r2SCAN meta-GGA gives Na4Np3TaN8 (R-3m) a heat of formation of -1.11 eV atom⁻¹.
r2SCAN meta-GGA gives cubic potassium lithium palladium fluoride KLi4Pd3F12 (Im-3) a heat of formation of -2.32 eV atom⁻¹.
r2SCAN meta-GGA gives orthorhombic Mg2TiSiN4 (Pmn2_1) a heat of formation of -1.37 eV atom⁻¹.
r2SCAN meta-GGA predicts that orthorhombic dysprosium silver zirconium sulfide DyAgZrS4 (Imma) has a heat of formation of -1.68 eV atom⁻¹.
r2SCAN meta-GGA gives tetragonal Ta-Ni-Cu compound Ta2Ni9Cu (P4/mmm) a heat of formation of -0.21 eV atom⁻¹.
r2SCAN meta-GGA gives orthorhombic lanthanum iridium germanide La4Ir3Ge (Pmm2) a heat of formation of -0.80 eV atom⁻¹.
r2SCAN meta-GGA predicts that monoclinic potassium copper hafnium sulfide K2Cu2HfS4 (C2/m) has a heat of formation of -1.28 eV atom⁻¹.
r2SCAN meta-GGA predicts that tetragonal Zr-Ir-Ga compound Zr4IrGa (I422) has a heat of formation of -0.59 eV atom⁻¹.
r2SCAN meta-GGA predicts that RbGd(SO4)2 (P2/c) has a heat of formation of -2.25 eV atom⁻¹.
r2SCAN+rVV10 predicts that orthorhombic HfP2S7 (Fddd) has a heat of formation of -0.72 eV atom⁻¹.
r2SCAN meta-GGA predicts that cubic Ca-Ni-Zn compound Ca3Ni6Zn2 (Im-3m) has a heat of formation of -0.17 eV atom⁻¹.
r2SCAN+rVV10 predicts that trigonal barium cadmium bismuth antimonide BaCd2BiSb (P3m1) has a heat of formation of -0.61 eV atom⁻¹.
r2SCAN meta-GGA predicts that trigonal Zr-Nb-Co compound ZrNb3Co8 (P3m1) has a heat of formation of -0.09 eV atom⁻¹.
r2SCAN meta-GGA gives orthorhombic Ca2Pt6BP (Pmmn) a heat of formation of -0.84 eV atom⁻¹.
r2SCAN meta-GGA predicts that orthorhombic SrCaCuGeSi2 (Fmmm) has a heat of formation of -0.57 eV atom⁻¹.
r2SCAN meta-GGA gives orthorhombic Mg-Pd-Zn-In compound MgPdZnIn (Pmmm) a heat of formation of -0.35 eV atom⁻¹.